Calculated properties

Task: estimate the r2SCAN result for CoNiCu5 (C2/c) (remark: doubtful).
Answer: formation energy 0.08 eV per atom

Task: estimate the PBEsol result for Ga_Ge in Sr2Pt3Al4Ge (P-4m2, No. 115) (1 in 4).
Answer: density of states within about 0.4 eV of the Fermi energy 0.485 states/eV per atom